Computed values

At the DFT (r2SCAN) level, AlIn₃N₃As [Pm] (-2.4% biaxial strain in the (100) plane) shows a longest As–neighbour distance in the first coordination sphere of 2.571 Å and a strain component in the direction normal to (100) of 1.523 %.
According to PET-OMAD-S (machine-learned potential), Nb₃TiCN₃ [P3m1] (-0.8% biaxial strain in the (0001) plane) has an E(ε) − E(0) of 1.062 meV atom⁻¹ and a ⟨σ_∥⟩ (tension positive) of -2.068 GPa.